DFT results

1. ZnSe: B3PW91 calculated smallest direct gap 2.541 eV; vs observed: band gap 2.7 eV (bulk)